DFT results

formula; symmetry; functional; remark; ZnInGa–ZnCdGa mixing energy (P4/nmm endmembers as reference) [meV atom⁻¹]
Ga₄In₃CdZn₄; I4mm; r²SCAN; doubtful; 3.909
Ga₂InCdZn₂; P4mm; vdW-DF3-opt2; doubtful; 2.727